rev-vdW-DF2 gives MoOCl2 adsorbed on Mo(110) (remark: some starts fell apart, so it may be short-lived) a shortest Mo_ads–Mo_surf distance of 2.46 Å, a shortest Cl-Mo distance (adsorbate Cl, surface Mo) of 2.57 Å, a shortest O-Mo distance (adsorbate O, surface Mo) of 2.10 Å, a max. Mo-Cl bond length (adsorbate) of 2.54 Å and an adsorbate Mo–O bond length of 2.12 Å.
rev-vdW-DF2 predicts that Mo(CO)6 adsorbed on bare β-Mo2N(001) (coverage 0.69 per nm², intact) (remark: the surface is metastable, as it has a lower form; at best metastable, as a reacted form is lower in r2SCAN+rVV10) has a d(Mo_ads–Mo_surf), shortest of 2.88 Å.